BaCaRh2Ge2 (space group P4mm) / r²SCAN+rVV10 / absolute value of eQV_zz/h at the calcium nucleus 0.706 MHz / Ca NQR frequency ν$_{NQR}$ (highest line) 0.151 MHz / principal EFG component V$_{zz}$ at the Rh site 1.16 ×10²¹ V/m² / asymmetry parameter of the electric field gradient at Rh 0.92
FrLa$_2$AgS$_4$ (space group Cmcm) / r²SCAN+rVV10 / absolute value of eQV_zz/h at the lanthanum nucleus 19.1 MHz / La NQR frequency ν$_{NQR}$ (highest line) 4.09 MHz
RbLaMnS$_3$ (space group Cmcm) / r²SCAN+rVV10 / absolute value of eQV_zz/h at the lanthanum nucleus 49.1 MHz / La NQR frequency ν$_{NQR}$ (highest line) 10.5 MHz / principal EFG component V$_{zz}$ at the Mn site -4.07 ×10²¹ V/m² / asymmetry parameter of the electric field gradient at Mn 0.41 / absolute value of eQV_zz/h at the manganese nucleus 32.5 MHz / Mn NQR frequency ν$_{NQR}$ (highest line) 9.45 MHz
CsBiSe$_2$ (space group R$\bar{3}$m) / r²SCAN+rVV10 / absolute value of eQV_zz/h at the bismuth nucleus 16.3 MHz / Bi NQR frequency ν$_{NQR}$ (highest line) 2.72 MHz / principal EFG component V$_{zz}$ at the Se site -3.42 ×10²¹ V/m² / asymmetry parameter of the electric field gradient at Se 0.00
Ni$_4$Ga$_3$Al (space group R3) / r²SCAN / absolute value of eQV_zz/h at the aluminum nucleus 7.57 MHz / Al NQR frequency ν$_{NQR}$ (highest line) 2.27 MHz
SrCoAgP (space group P4/nmm) / r²SCAN / absolute value of eQV_zz/h at the cobalt nucleus 21.6 MHz / Co NQR frequency ν$_{NQR}$ (highest line) 4.64 MHz / principal EFG component V$_{zz}$ at the Ag site 11.0 ×10²¹ V/m² / asymmetry parameter of the electric field gradient at Ag 0.00 / principal EFG component V$_{zz}$ at the P site 0.10 ×10²¹ V/m² / asymmetry parameter of the electric field gradient at P 0.00
BiAlS$_3$ (space group P2$_1$/c) / r²SCAN+rVV10 / absolute value of eQV_zz/h at the aluminum nucleus 5.79 MHz / Al NQR frequency ν$_{NQR}$ (highest line) 1.54 MHz
BaLaSi$_2$ (space group Cmcm) / r²SCAN / absolute value of eQV_zz/h at the lanthanum nucleus 52.3 MHz / La NQR frequency ν$_{NQR}$ (highest line) 11.2 MHz / principal EFG component V$_{zz}$ at the Si site 2.72 ×10²¹ V/m² / asymmetry parameter of the electric field gradient at Si 0.74
ZrTaNb$_3$ (space group Cmcm) / r²SCAN / absolute value of eQV_zz/h at the tantalum nucleus 169 MHz / Ta NQR frequency ν$_{NQR}$ (highest line) 34.7 MHz
trigonal silver fulminate (AgCNO) (space group R-3) / r²SCAN / absolute value of eQV_zz/h at the oxygen nucleus 14.2 MHz / O NQR frequency ν$_{NQR}$ (highest line) 4.24 MHz / principal EFG component V$_{zz}$ at the N site 2.49 ×10²¹ V/m² / asymmetry parameter of the electric field gradient at N 0.78 / absolute value of eQV_zz/h at the nitrogen nucleus 1.23 MHz / N NQR frequency ν$_{NQR}$ (highest line) 1.16 MHz
SrPd4SbAs2 (space group P4/mmm) / r²SCAN / absolute value of eQV_zz/h at the antimony nucleus 94.9 MHz / Sb NQR frequency ν$_{NQR}$ (highest line) 28.5 MHz / principal EFG component V$_{zz}$ at the As site 14.2 ×10²¹ V/m² / asymmetry parameter of the electric field gradient at As 0.00 / absolute value of eQV_zz/h at the arsenic nucleus 107 MHz / As NQR frequency ν$_{NQR}$ (highest line) 53.5 MHz
Co$_4$Ga$_3$Ge (space group R3) / r²SCAN / absolute value of eQV_zz/h at the germanium nucleus 39.5 MHz / Ge NQR frequency ν$_{NQR}$ (highest line) 6.58 MHz
MgPt2Zn (space group P4/mmm) / r²SCAN / absolute value of eQV_zz/h at the zinc nucleus 4.84 MHz / Zn NQR frequency ν$_{NQR}$ (highest line) 1.45 MHz
Ni2CoTe2 (space group Ibam) / r²SCAN / absolute value of eQV_zz/h at the cobalt nucleus 6.74 MHz / Co NQR frequency ν$_{NQR}$ (highest line) 1.44 MHz / principal EFG component V$_{zz}$ at the Te site 7.59 ×10²¹ V/m² / asymmetry parameter of the electric field gradient at Te 0.36
Ba$_2$CuO$_3$ (space group Immm) / r²SCAN / absolute value of eQV_zz/h at the copper nucleus 20.7 MHz / Cu NQR frequency ν$_{NQR}$ (highest line) 10.4 MHz
CaMg$_3$Ag$_2$ (space group P6/mmm) / r²SCAN / absolute value of eQV_zz/h at the magnesium nucleus 7.72 MHz / Mg NQR frequency ν$_{NQR}$ (highest line) 2.29 MHz / principal EFG component V$_{zz}$ at the Ag site -1.63 ×10²¹ V/m² / asymmetry parameter of the electric field gradient at Ag 0.00
Ni$_3$VSeS$_3$ (space group R3m) / r²SCAN / absolute value of eQV_zz/h at the sulfur nucleus 9.04 MHz / S NQR frequency ν$_{NQR}$ (highest line) 4.52 MHz
C$_{12}$H$_{12}$CoN$_8$O$_2$ (space group P2$_1$/c) / r²SCAN+rVV10 / absolute value of eQV_zz/h at the oxygen nucleus 10.2 MHz / O NQR frequency ν$_{NQR}$ (highest line) 2.72 MHz
MnScF$_7$ (space group P2$_1$) / r²SCAN+U / absolute value of eQV_zz/h at the scandium nucleus 17.5 MHz / Sc NQR frequency ν$_{NQR}$ (highest line) 3.75 MHz
MnGa$_2$AsO$_8$ (space group Cmmm) / r²SCAN+U / absolute value of eQV_zz/h at the gallium nucleus 24.0 MHz / Ga NQR frequency ν$_{NQR}$ (highest line) 12.1 MHz / principal EFG component V$_{zz}$ at the As site 2.14 ×10²¹ V/m² / asymmetry parameter of the electric field gradient at As 0.12 / absolute value of eQV_zz/h at the arsenic nucleus 16.1 MHz / As NQR frequency ν$_{NQR}$ (highest line) 8.08 MHz
MgRuAs (space group Pnma) / r²SCAN / absolute value of eQV_zz/h at the ruthenium nucleus 30.1 MHz / Ru NQR frequency ν$_{NQR}$ (highest line) 8.59 MHz / principal EFG component V$_{zz}$ at the As site 9.68 ×10²¹ V/m² / asymmetry parameter of the electric field gradient at As 0.54 / absolute value of eQV_zz/h at the arsenic nucleus 72.8 MHz / As NQR frequency ν$_{NQR}$ (highest line) 38.1 MHz
KCuRhF$_6$ (space group Imma) / r²SCAN+U / absolute value of eQV_zz/h at the copper nucleus 147 MHz / Cu NQR frequency ν$_{NQR}$ (highest line) 73.4 MHz / principal EFG component V$_{zz}$ at the Rh site 4.80 ×10²¹ V/m² / asymmetry parameter of the electric field gradient at Rh 0.34
EuHAsO$_4$ (space group P2/c) / r²SCAN / absolute value of eQV_zz/h at the hydrogen nucleus 0.030 MHz / H NQR frequency ν$_{NQR}$ (highest line) 0.030 MHz / principal EFG component V$_{zz}$ at the As site -9.90 ×10²¹ V/m² / asymmetry parameter of the electric field gradient at As 0.64 / absolute value of eQV_zz/h at the arsenic nucleus 74.5 MHz / As NQR frequency ν$_{NQR}$ (highest line) 39.7 MHz
Nb$_2$CoAl$_3$ (space group P6$_3$/mmc) / r²SCAN / absolute value of eQV_zz/h at the cobalt nucleus 31.7 MHz / Co NQR frequency ν$_{NQR}$ (highest line) 6.79 MHz / principal EFG component V$_{zz}$ at the Al site -1.15 ×10²¹ V/m² / asymmetry parameter of the electric field gradient at Al 0.24 / absolute value of eQV_zz/h at the aluminum nucleus 4.06 MHz / Al NQR frequency ν$_{NQR}$ (highest line) 1.20 MHz
CaRuGa (space group P4/nmm) / r²SCAN / absolute value of eQV_zz/h at the ruthenium nucleus 107 MHz / Ru NQR frequency ν$_{NQR}$ (highest line) 32.1 MHz / principal EFG component V$_{zz}$ at the Ga site 8.92 ×10²¹ V/m² / asymmetry parameter of the electric field gradient at Ga 0.00 / absolute value of eQV_zz/h at the gallium nucleus 36.9 MHz / Ga NQR frequency ν$_{NQR}$ (highest line) 18.4 MHz
Ba$_2$Mg$_3$Cu$_2$ (space group C2/m) / r²SCAN / absolute value of eQV_zz/h at the copper nucleus 20.3 MHz / Cu NQR frequency ν$_{NQR}$ (highest line) 10.5 MHz
CaMnFeSi$_2$ (space group I$\bar{4}$m2) / r²SCAN / absolute value of eQV_zz/h at the manganese nucleus 8.73 MHz / Mn NQR frequency ν$_{NQR}$ (highest line) 2.60 MHz / principal EFG component V$_{zz}$ at the Fe site -1.69 ×10²¹ V/m² / asymmetry parameter of the electric field gradient at Fe 0.99 / principal EFG component V$_{zz}$ at the Si site 1.74 ×10²¹ V/m² / asymmetry parameter of the electric field gradient at Si 0.58
LaRhAsO (space group P4/nmm) / r²SCAN / absolute value of eQV_zz/h at the oxygen nucleus 0.531 MHz / O NQR frequency ν$_{NQR}$ (highest line) 0.159 MHz
AlTiN2 (space group P4/mmm) / r²SCAN / absolute value of eQV_zz/h at the titanium nucleus 12.8 MHz / Ti NQR frequency ν$_{NQR}$ (highest line) 2.73 MHz
LaAlTeO$_6$ (space group P$\bar{3}$1c) / r²SCAN / absolute value of eQV_zz/h at the oxygen nucleus 6.12 MHz / O NQR frequency ν$_{NQR}$ (highest line) 1.80 MHz
Rb6RuF12 (space group R-3) / r²SCAN / absolute value of eQV_zz/h at the ruthenium nucleus 5.69 MHz / Ru NQR frequency ν$_{NQR}$ (highest line) 1.71 MHz
Ba$_2$CuZn$_6$Al (space group R$\bar{3}$m) / r²SCAN / absolute value of eQV_zz/h at the copper nucleus 5.13 MHz / Cu NQR frequency ν$_{NQR}$ (highest line) 2.56 MHz / principal EFG component V$_{zz}$ at the Zn site -5.24 ×10²¹ V/m² / asymmetry parameter of the electric field gradient at Zn 0.10 / absolute value of eQV_zz/h at the zinc nucleus 15.5 MHz / Zn NQR frequency ν$_{NQR}$ (highest line) 4.63 MHz